Simulation summary

At the r2SCAN level, Hf_W in Zr-Nb-W compound ZrNbW4 (F-43m) (1-in-16 replacement) shows a substitution energy of 0.33 eV.

At the r²SCANh level, Mg7CoGe6O21 (R-3) (mid pair) (remark: doubtful) shows a calculated widest gap near the Fermi level of 2.540 eV.

According to LDA, V_Ge (q = 0) (site 4 of 9) in Sn3Ge9Si2 (P1) (28-atom supercell, referenced to the pure elements) (remark: doubtful: it includes the strain energy of another functional's geometry) has a defect formation energy of 2.09 eV.

According to MS2, the (110) ordered AgCl0.5Br0.5 surface (I-42d) (film 8.5 angstroms in thickness) has an ionization potential of 6.55 eV.

According to PBEsol, Zr3O (R-3c) has a density of states within about 0.2 eV of the Fermi level of 0.441 states/eV per atom.

According to HSEsol, the (010) InGa2AsSb2 surface (Cm) (film 4.3 angstroms in thickness) has an ionization potential of 5.36 eV.

At the r2SCAN level, Ta substituting for V in Y2V2O7 (Fd-3m) (1 in 8) shows a lattice constant a of 10.05 Å, a mean distance from the doped site to its 6 nearest neighbours of 1.977 Å and a change in volume per atom of 1.663 %.

According to PBEsol+DMFT, v_O (q = 0) (next to 5 Mg and 1 V) in Mg6VZnO8 (magnesium vanadium zinc oxide) (P4/mmm) (32-atom simulation cell) has a largest lasting moment of a d shell in the paramagnet of 2.953 μB and a largest instantaneous moment of a d shell of 3.051 μB.